Computed values

r2SCAN run on Zr3IrC in Cmcm finished: B0 = 168 GPa
r2SCAN run on MnNiCuIn in F-43m finished: B0 = 127 GPa
r2SCAN run on AgAu in Pmma finished: B0 = 126 GPa
r2SCAN run on ErAl3C3 in P6_3/mmc finished: B0 = 172 GPa
r²SCAN+rVV10 run on CsSnI2Br in Pnma finished: B0 = 20 GPa
PBE run on Sm2ZrN3 in C2/m finished: B0 = 178 GPa
r2SCAN run on Li5NCl2 in R-3m finished: B0 = 40 GPa
r2SCAN run on Rh4PbBiSb2 in Pm finished: B0 = 119 GPa